First-principles data

When CaInI3 in Cmcm is calculated with r²SCAN+rVV10, the larger of the average electron and hole effective masses is 1.85 m₀ and the ⟨m*⟩(heavier carrier)/⟨m*⟩(lighter carrier) is 3.15.
We ran r²SCAN on tetragonal Ba4Sb2O in I4mm and found that its larger of the average electron and hole effective masses is 0.39 m₀.